DFT results

[HSE] Sn4CoSc [Fmmm, orthorhombic], Fe(Co), 1 out of 4 (remark: doubtful: the cells may be in different spin or electronic states, so their differences needn't come from the stated change): density of states within about 0.4 eV of the Fermi level = 0.395 states/eV per atom
[PET-MAD-S 1.6 (machine-learned potential)] BiTi4Hf2Sb [P-1, triclinic]: bulk modulus = 103 GPa
[r²SCAN] CuPt4NiCo4 [Cm, monoclinic]: volume = 12.9 Å³/atom
[r²SCAN] Ga16Cd2Ag18Ca9 [Cm, monoclinic], pair arrangement: intermediate (remark: doubtful): interaction energy of the pair (negative for attraction) = 0.030 eV
[LDA+SOC] AgPt2Mg4 [R-3m, rhombohedral]: density of states within about 0.2 eV of the Fermi level = 0.328 states/eV per atom
[GGA-PBEsol] PtRh4Ti5 [P4/mmm, tetragonal]: bulk modulus = 208 GPa
[r²SCAN] Zr4AuSnC2 [P-6m2], neutral Sn vacancy, 32-atom cell: mean outward shift of the defect site's first shell of neighbours = -0.011 Å, largest shift of a host atom = 0.063 Å
[HSE] Ni5Si [P-62m, hexagonal]: density of states within about 0.2 eV of the Fermi level = 0.578 states/eV per atom
[HSE] ordered PbS0.625Se0.375 [P1, triclinic]: theoretical widest gap near the Fermi level = 0.816 eV, theoretical gap between filled and empty levels = 0.816 eV
[DFT-LDA] Hf2VS4Se2 [C2/m], sheet, 1 layer: work function = 5.96 eV
[rSCAN] Ca2NBr [R-3m, rhombohedral], (11-20) slab, film thickness 3.7 Å: electron affinity = 1.73 eV
[rev-vdW-DF2] CaSb [R3m, rhombohedral], (11-20) slab, film thickness 9.7 Å: work function = 4.02 eV
[r2SCAN+rVV10] Co4Al13 [Pnnm], Hg substituting for Al (site 8 of 15), 1 in 78: density of states within about 0.4 eV of the Fermi level = 0.290 states/eV per atom
[HSE] K2N2Cl [C2/m, monoclinic]: density of states within about 0.2 eV of the Fermi level = 0.313 states/eV per atom
[HSE06+D3(BJ)] 6R-TaSe2, Ba(Ta) (site 2 of 2), 1 out of 8: substitution energy = 2.96 eV
[r²SCAN] Ga7P3Sb4 [Cm], neutral P vacancy (site 3 of 3), 42-atom cell: mean outward shift of the defect site's first shell of neighbours = -0.570 Å, largest shift of a host atom = 2.292 Å